amorphous Al2O3 with 7.2 OH per nm², reaction [C2H5O]* + Mo(NtBu)2(NMe2)2 → NMe2* + [C2H5O]Mo(NtBu)2(NMe2) (Mo(NtBu)2(NMe2)2 = bis(tert-butylimido)bis(dimethylamido)molybdenum) at a full inhibitor layer of ethanol (bound by EtOH + OH* → C2H5O* + H2O; 5.4 per nm²), less one molecule per cell,, 1.11 nm² cell, gas at 10 Pa / transition-state theory on rev-vdW-DF2//r2SCAN+rVV10 (remark: not checked against measurements; from a constrained structure, not a true saddle; one patch of a glass that a learned potential made; the constraint may raise the top; the slab has a lower form; with estimated vibrations) / log10 of the reaction probability per collision (250 °C): -20.6
amorphous Si₃N₄ surface with 4.3 F atoms and 4.3 NH groups per nm², reaction Mo(PhEt)2 → Mo(PhEt)* + PhEt (Mo(PhEt)2 = bis(ethylbenzene)molybdenum), supercell area 1.16 nm², p_gas = 10 Pa / transition-state theory on r2SCAN+rVV10 (remark: this method missed its lab check on sticking probabilities; a lower path may exist; a structure isn't fully relaxed; an upper limit; from a constrained structure, not a true saddle; its edge-sharing tetrahedra may be unusually reactive; one patch of a glass that a learned potential made; the slab has a lower form; with estimated vibrations) / log10 of the reaction probability per collision (250 °C): -18.2
clean (100)-oriented TiN surface, reaction MoO2(acac)2 → C10H13MoO6* + H* (by C-H scission, on the surface's metal atoms; MoO2(acac)2 = bis(acetylacetonato)dioxomolybdenum) at a full inhibitor layer of butanethiol (bound by BuSH → C4H9S* + ½ H2; 5.6 per nm²), supercell area 1.78 nm², p_gas = 10 Pa / transition-state theory on optB88-vdW//r2SCAN+rVV10 (remark: not checked against measurements; from a constrained structure, not a true saddle; the reference layer relaxed to a lower form; with estimated vibrations) / log10 of the reaction probability per collision (250 °C): -41.7
clean (010) surface of orthorhombic NiSi (Pnma, b < a and b < c), reaction [C4H9S]* + Hf(NMe2)4 → NMe2* + [C4H9S]Hf(NMe2)3 (Hf(NMe2)4 = tetrakis(dimethylamido)hafnium) at a full inhibitor layer of butanethiol (bound by BuSH → C4H9S* + H*; 4.4 per nm²), less one molecule per cell,, supercell area 1.13 nm², p_gas = 10 Pa / transition-state theory on optB88-vdW//r2SCAN+rVV10 (remark: not checked against measurements; from a constrained structure, not a true saddle; the reference layer relaxed to a lower form; the slab has a lower form; with estimated vibrations) / log10 of the reaction probability per collision (250 °C): -25.0